Calculated properties

When Ba-doped polar orthorhombic HfO2 (Pca2₁) with Ba on 6.25% of cation sites and charge-compensating vacancies on 3.12% of O sites (clamped to the polar phase's (111) plane at +2% biaxial strain, in its own lowest orientation, one quasi-random Hf30Ba2O62 cell) is calculated with r2SCAN+rVV10, the Ba effective coordination number is 7.3, the mean interatomic distance from Ba to its bonded neighbors is 2.638 Å, the Hf effective coordination number is 6.4, the mean interatomic distance from Hf to its bonded neighbors is 2.128 Å, the O effective coordination number is 3.2 and the mean interatomic distance from O to its bonded neighbors is 2.131 Å.
We ran r2SCAN+rVV10 on Sn-doped wurtzite ZnO with Sn on 2.08% of cation sites and charge-compensating vacancies on 2.08% of cation sites (stress-free, one quasi-random Zn46SnO48 cell) (remark: not checked against measurements) and found that its static k value perpendicular to the c-axis at fixed strain is 8.95 and its static dielectric tensor component ε33 at fixed strain is 9.99.
When the aqueous oxidation of the Si-H bond of Si(OH)-H on an edge of a ten-atom cage cut from silicon and capped with H, as on a (100) face (a cluster model of silicon) by ClO⁻ (3 further explicit waters, etchant at 1 mol/L, multistep oxidation) is calculated with ωB97M-V/SMD//B3LYP-D4 (remark: this method missed its lab check), the reactant complex (RC) electronic energy relative to infinitely separated reactants is -54.4 kJ mol⁻¹, the electronic energy of the Si–O bond-forming first transition state with respect to the separated reactants is -47.8 kJ mol⁻¹, the relative electronic energy of the adduct intermediate (separated reactants set to zero) is -54.0 kJ mol⁻¹, the electronic energy of the second transition state relative to the separated reactants (H-O forms, Si-H breaks and O-Cl breaks) is 4.9 kJ/mol and the electronic energy of the product complex relative to the isolated reactants is -485.6 kJ mol⁻¹.
We ran RPBE on rescaled r2SCAN geometries on Br trapped at a vacancy in Pd (Fm-3m) (Br next to 12 Pd) (remark: not checked against measurements; run without spin, though r2SCAN would give the crystal moments; the small cell strains the interstitial, raising its energy) and found that its Eb of interstitial Br to the vacancy (no ZPE, Eb > 0 for attraction) is 3.60 eV and its zero-point-corrected vacancy binding energy E_bind of interstitial Br (ZPE from r2SCAN, positive when binding is favorable) is 3.64 eV.